Compound  System  Functional  Remark  Em(Al_Mo–V_Mo) along [-111] [eV]  Em(Al_Mo–V_Mo) along [1-12] [eV]
interphase-boundary diffusion of Al along coincidence-matched Mo(110)/Ti-terminated TiN(111)  14:13 surface unit cells, twist angle 0.8°, in-plane strain in TiN of 0.2% and -2.7%  RPBE  the same calculation in r2SCAN missed its lab check; an idealized interface  1.32  1.32